With PW91, we obtain for AlVO4 (Cmmm) a volume of 9.6 Å³/atom.

With MACE-MPA-0 (machine-learned potential), we obtain for Mn2Fe4CdPb (R-3m) a volume of 14.5 Å³/atom.

Calculations on LaScAl2O6 (P4/mmm) (lattice parameters set to LaLuAl2O6 values) with LAK yield a calculated Eg of 2.39 eV.

Calculations on a 2D form of WMoS4 (uniaxial ΔL/L0 = +1.5% along the in-plane direction orthogonal to a shortest lattice vector) with DFT (PBEsol) yield a transverse in-plane strain ε_trans of -0.213 %.